Calculated properties

adsorbate-free Mo(110), band of the Ti-Cl stretch of Cl bonded to Mo and Ti (one mode per cell) at the reacting site after the step TiCl4 → TiCl3* + Cl*, 1.1 nm² surface cell / rev-vdW-DF2 (remark: such values missed their lab check in r2SCAN+rVV10; the product may have lower forms) / harmonic wavenumber: 350 cm-1
gas-phase reaction Ru(tmm)(CO)3 → Ru(CO)3 + tmm, tmm: trimethylenemethane / a collision-limit estimate on ωB97M-V//PBE0-D3(BJ) with Lindemann falloff (remark: not checked against measurements; a species has a lower, rearranged form; the products need a change of spin) / log10 of an upper bound on the rate constant in s⁻¹ (300 °C, in 100 Pa of N2): -19.1
amorphous In2O3, O atom (neighbours In at 2.11 Å (which has 5 O), In at 2.15 Å (5 O), In at 2.27 Å (6 O), In at 2.36 Å (6 O)), defect-free, quenched sample 1 / LAK ΔSCF on r²SCAN geometries (remark: not checked against measurements; a learned potential made the glass) / core-level O 1s binding-energy shift (relative to its element's mean in the defect-free film): 0.09 eV
gaseous OsOF2, name: difluorooxoosmium / ωB97X-D3(BJ) / harmonic wavenumber (mode 1 of 6 in ascending order): 160 cm-1 / harmonic wavenumber (mode 2 of 6 in ascending order): 181 cm-1 / harmonic wavenumber (mode 3 of 6 in ascending order): 236 cm-1 / harmonic wavenumber (mode 4 of 6 in ascending order): 662 cm-1 / harmonic wavenumber (mode 5 of 6 in ascending order): 699 cm-1 / harmonic wavenumber (mode 6 of 6 in ascending order): 1168 cm-1
baddeleyite-type HfO₂, strontium at the hafnium position neighboring sulfur at the oxygen position, charge +4, at a 3-fold site of O, C1 symmetry, local vibrational mode: the 3rd highest of 3, mainly a stretch of O-S / PBEsol at r²SCAN's lattice (remark: its lab check passed, but had no case like this; may lie within the host's longitudinal optical band) / harmonic wavenumber: 831 cm-1
Mg1 O1 (No. 225), tensile loading in the [111] direction, uniaxial stress state / r2SCAN (remark: past the first instability in r2SCAN) / volume change (at 32.5% tensile strain): 35.7 % / volume change (at 35% tensile strain): 39.3 % / volume change (at 37.5% tensile strain): 43.1 % / volume change (at 40% tensile strain): 47.0 % / volume change (at 42.5% tensile strain): 50.8 % / volume change (at 45% tensile strain): 54.8 %
amorphous gallium zinc oxide with an atomic Ga:Zn ratio of 1:1, Zn atom (neighbours O at 1.89, 1.93 and 1.97 Å; nearest metal Ga at 2.77 Å; 3.61 Å from the defect) at an O vacancy holding one H (charge 0; as H on metal; the missing O was bonded to 1 Ga and 3 Zn; nearest metals Zn at 2.0 Å, Zn at 2.0 Å, Ga at 2.0 Å, Zn at 2.1 Å and Zn at 3.6 Å) / HSE06 on r²SCAN geometries (remark: a learned potential made the glass; this form is never the stable one in HSE06) / net s spin on the atom (in its PAW sphere): 0.038 electrons / net p spin on the atom (in its PAW sphere): 0.049 electrons / net d spin on the atom (in its PAW sphere): 0.014 electrons
reaction Pt(CH3)2(cod)* + H* → Pt(CH3)(cod)* + CH4* on Si-terminated PtSi(011) (axes b < a < c), cod: 1,5-cyclooctadiene / harmonic transition-state theory on r²SCAN+rVV10//rev-vdW-DF2 (remark: the same calculation in rev-vdW-DF2 missed its lab check on barriers) / log10 of the forward rate constant in s⁻¹ (200 °C, per site at unit coverages): 2.0 / log10 of the forward rate constant in s⁻¹ (300 °C, per site at unit coverages): 3.8 / log10 of the forward rate constant in s⁻¹ (400 °C, per site at unit coverages): 5.1 / log10 of the backward rate constant in s⁻¹ (300 °C, per site at unit coverages): -0.5